First-principles data

crystal	system	theory	remark	reaction energy (from the separated reactants to the adsorbed products, with the surface annealed) [eV]
product state of Mo(cht)(CO)3 → Mo(cht)(CO)2* + CO on amorphous HfO2 with 6.7 OH per nm²	reaction Mo(cht)(CO)2* + H2 → MoH(CO)2(cht·H)*, supercell area of 1.19 nm²	ωB97M-V//r²SCAN+rVV10	not checked against measurements; one patch of a glass that a learned potential made; the precursor's own reaction is doubtful; the reference surface relaxed to a lower form; the surface rearranged as it relaxed	0.23